Hg(HF2)F·H2O (P2_1/m, no. 11) was studied in r²SCAN+rVV10, where its crystallographic density D_x equals 6.05 g/cm^3 and its cohesion energy equals 3.10 eV atom⁻¹.
TiNbN2 (R-3m) was studied in DFT (PBEsol), where its magnetic moment per atom equals 0.0 μ_B/atom.